HSE06 hybrid DFT gives KSiBO4 (No. 5) a cell volume per atom of 12 A^3/atom. r2SCAN meta-GGA gives double perovskite Ca2FeIrO6 a formation enthalpy of -2.1 eV per atom. r2SCAN meta-GGA predicts that URh2As2 (No. 129) has a max. atomic moment of 2.56 Bohr magnetons, a volume magnetization μ_0M of 0.08 T, an absolute spin polarisation at the Fermi level of 15 % and a FM stabilisation energy against the most favourable competing order of -71 meV per magnetic atom. DFT (PBE) predicts that CrVF5 (No. 15) has a calculated band gap of 0.0 eV. DFT (PBE) predicts that CdSc2O4 (Fd-3m) has a net magnetic moment μ of 0.0 μB/atom. r2SCAN meta-GGA predicts that LaThPN4 (No. 164) has a density of 7.55 g cm⁻³, an E_hull (compound itself excluded from the hull) of 92 meV atom⁻¹ and a crystal binding energy relative to isolated atoms of 6.06 eV per atom. DFT (PBE) predicts that ZrBeSi (No. 194) has a shear modulus G of 117 GPa and a Young's modulus of 275 GPa. PBEsol, at 300 K with vibrations gives UPt2GaSi (No. 129) an atomic volume at 300 K with phonon contributions (PBEsol) of 17.44 A^3/atom.